First-principles data

Ge3Si3N8 (space group P-6), -2% uniaxial strain along [11-20]; GGA-PBEsol; theoretical Eg: 3.3 eV
PbSi3Ge4 (space group Amm2, orthorhombic); TASK; theoretical Eg: 0.0 eV
YLuO3 (space group P3m1, trigonal); AM05; theoretical Eg: 4.1 eV
tetragonal perovskite PbTiO3; B3LYP; theoretical Eg: 3.1 eV
Cr2NbMoN4 (space group P3m1, trigonal), +1% (0001) biaxial strain; GGA-PBEsol; theoretical Eg: 0.0 eV
I-AuBr (space group I41/amd), +3% biaxial strain in the (001) plane; r2SCANh; theoretical Eg: 2.7 eV
YGa2Al3N6 (space group P3m1); HSE06@PBE; theoretical Eg: 3.3 eV
K2Te (space group Fm-3m, cubic); GW (G0W0@PBE); theoretical Eg: 3.9 eV